First-principles data

## reaction of the HF₂⁻ anion with SiF₃–OSiH₃ (model compound for SiO₂) that cleaves the Si–O linkage in water, 3 additional explicit H₂O, etchant at 1 mol L⁻¹, associative reaction path
LC-ωPBE-D3(BJ)/SMD//B3LYP-D4 results
remark: this method missed its lab check
Gibbs energy of the product complex relative to the separated reactants (25 °C): -37.7 kJ/mol

## OH⁻-induced Si–Si cleavage of SiH(OH)₂-SiH₃ in water (cluster model for Si), 3 additional explicit H₂O, etchant at 1 mol L⁻¹, associative reaction path
ωB97M-V/SMD//B3LYP-D4 results
remark: this method missed its lab check
Gibbs energy of the product complex relative to the separated reactants (25 °C): -127.7 kJ/mol

## the aqueous cleavage of the Si-O bond of SiF3-OSiH3 (a cluster model of SiO2) by two HF, 3 further explicit waters, etchant at 1 mol/L, its parts already together, associative path
ωB97M-V/SMD//B3LYP-D4 results
remark: this method missed its lab check
Gibbs energy of the product complex relative to the separated reactants (25 °C): -2.8 kJ/mol

## hydrolysis of the Si-Si bond in Si(OH)₃-SiH₃ (a cluster model of silicon) in aqueous solution, neat H₂O, associative path, 3 added explicit H₂O
ωB97M-V/SMD//B3LYP-D4 results
remark: this method missed its lab check
Gibbs energy of the product complex relative to the separated reactants (25 °C): -102.5 kJ/mol